Calculated properties

When BaAu2Al (P63/mmc) is calculated with r2SCAN, the product of resistivity and electron mean free path along the least favourable axis is 59.1 ×10⁻¹⁶ Ω m².

We ran r2SCAN on Ga3ZnPt2 (Pmc21, #26) and found that its product of resistivity and electron mean free path along the least favourable axis is 29.1 ×10⁻¹⁶ Ω m².